Within vdW-DF-C09, kagome-staircase V2Ni3O8 (remark: doubtful: it includes the strain energy of another functional's geometry) is found to have a formation energy of -1.8 eV/atom.
Within r2SCAN+rVV10, a neutral Ga-site vacancy (next to 3 N and 1 P) in Al3Ga2N2P3 (P1) (30-atom cell) (remark: doubtful: the moment doesn't fit the electron count, so bands are partly filled on this k-mesh) is found to have a net spin moment of the cell of 1.776 μB and a largest spin moment on one atom of 0.300 μB.
Within HSE06, the (010) CuAgO2 surface (P21/c) (6.5 Å film) is found to have a calculated smallest direct gap of 0.712 eV.
Within r²SCAN, a neutral Ca-site vacancy in PbFCl-type CaHCl (48-atom cell) is found to have a mean outward shift of the defect site's first shell of neighbours of 0.157 Å and a largest shift of a host atom of 0.158 Å.
In2AlNAs2 (P3m1) was studied in PET-MAD-S 1.6 (machine-learned potential), where its shear modulus (Hill average) equals 34.51 GPa, its Young's modulus (Hill average) equals 89.93 GPa, its elastic constant C11 equals 127.1 GPa, its elastic constant C12 equals 50.11 GPa, its elastic constant C13 equals 44.78 GPa and its elastic constant C33 equals 152.2 GPa.
A neutral Ga vacancy (site 1 of 2) in In3Ga2As2Sb3 (Imm2) (30-atom cell, from the pure elements) was studied in MACE-MPA-0 (machine-learned potential), where its formation energy equals 1.6 eV.
Hf4Te3SeH4I4 (R3m) was studied in r2SCAN+D3(BJ)+SOC, where its calculated band gap equals 1.5 eV.
Substitutional In on the Pb site in α-PbO2 (1 in 8) was studied in r2SCAN+rVV10, where its net spin moment of the cell equals 1.045 μB and its largest spin moment on one atom equals 0.465 μB.
Sr3Ag2 (R-3) was studied in HSE06, where its density of states within about 0.4 eV of the Fermi level equals 0.624 states/eV per atom.
Within vdW-DF3-opt1, a neutral Mg-on-Ru antisite defect in RuMg2H6 (Fm-3m) (72-atom cell, from the pure elements) (remark: doubtful: it includes the strain energy of another functional's geometry) is found to have a formation energy of 3.4 eV.
Sr8AuAs5 (I-4) was studied in r2SCAN0, where its calculated widest gap near the Fermi level equals 2.333 eV and its calculated gap between filled and empty levels equals 2.333 eV.
the (10-10) CoTiGe surface (P63mc) (6.9 Å film) was studied in HSE06 (remark: doubtful: it includes the strain energy of another functional's geometry), where its surface energy equals 2.5 J/m2.
the (11-20) PtSrTeO6 surface (P312) (5.2 Å film) was studied in LDA, where its electron affinity equals 6.3 eV.
the (100) ordered In0.5Al0.5Se surface (P-1) (4.9 Å film) was studied in PBEsol, where its mean distance to the nearest neighbour equals 2.584 Å, its distance between the film's outermost nuclei equals 2.590 Å and its shortest distance between two atoms equals 2.411 Å.
Neutral interstitial H in Rh6Hf2C (Fm-3m) (36-atom cell) was studied in HSE06, where its density of states within about 0.4 eV of the Fermi level equals 0.416 states/eV per atom.
Fe substituting for As (8-fold site) in NbAs2 (C2/m) (1 in 24) was studied in HSE06, where its substitution energy equals 2.6 eV.